Task: estimate the r2SCAN result for ZnCuF4 [Cmmm, #65] (remark: has imaginary modes).
Answer: most imaginary phonon frequency -154 cm-1, highest phonon frequency 573 cm-1 and highest longitudinal phonon frequency at gamma 564 cm-1